{"compound": "crystalline SiO₂ in the α-cristobalite form, (101) face, with 4.9 F atoms/nm²", "system": "ligand transfer F* + Hacac → acac* + HF, which hands acac to a top Si atom (originally bonded to 3 O and 1 F), 1.63 nm² supercell", "method": "ωB97M-V//r2SCAN+rVV10 with a CCSD(T) cluster correction", "remark": "not checked against measurements; the product has a lower form", "energy of reaction between the separated reactants and the separated products [eV]": 0.64, "product desorption energy [eV]": 0.38}
{"compound": "nickel", "space_group": "Fm3̄m", "system": "solute element Ag at the (111)-oriented free surface, Ag_ad attached to the A step, unreconstructed (557) vicinal with 12.0 Å wide terraces, step coverage 1 Ag per 7.3 Å", "method": "RPBE on rescaled PBEsol geometries", "local magnetic moment on Ag [μB]": 0.0}
{"compound": "O at an interstitial site in amorphous In-Ga-Zn oxide (In:Ga:Zn = 3:1:1 at. ratio)", "system": "peroxo site, q = 0 geometry: d(O–Ga) = 1.97 Å, d(O–In) = 2.19 Å, d(O′–Zn) = 2.01 Å, d(O′–In) = 2.20 Å", "method": "HISS", "remark": "a learned potential made the glass; not checked against measurements, and a related check on crystals missed; one site in one model", "(2-/0) CTL below the CBM [eV]": 0.69, "(2-/0) CTL above the VBM [eV]": 2.21}
{"compound": "Pca2_1 ZrO₂(001) ferroelectric capacitor with Si-terminated NiSi₂(001) electrodes under short-circuit boundary conditions", "system": "8 cation planes thick, fluorite-type NiSi2 strained to fit the film, abrupt single-domain model, polarization counted from cubic fluorite, planes counted from the interface that the polarization points away from", "method": "r2SCAN+rVV10", "remark": "not checked against measurements; the electrode is strained by up to 5.8%; an electrode reconstructed", "average Bader charge of the cations in cation plane 1 [e]": 2.58, "average Bader charge of the cations in cation plane 2 [e]": 2.68, "average Bader charge of the cations in cation plane 3 [e]": 2.68, "average Bader charge of the cations in cation plane 4 [e]": 2.68, "average Bader charge of the cations in cation plane 5 [e]": 2.68, "average Bader charge of the cations in cation plane 6 [e]": 2.68}